Computed values

an unsaturated Ga bond with As_2O back-bonds near the interface of Al2O3 on cation-terminated In0.5Ga0.5As(001) (0.5 Å into the In0.5Ga0.5As from interface 1, the upper cation-terminated (001) face of In0.5Ga0.5As against Al2O3, total charge +1, reaction: Ga-H + H in a bond of the channel → bare Ga + H2) was studied in HSE06 (remark: one path at one site in one model; the bonds that change differ from those named; the products have a lower arrangement; not checked against measurements), where its final-state energy relative to the isolated neutral dangling bond, gas-phase H2 and a hole at the In0.5Ga0.5As VBM equals -0.78 eV.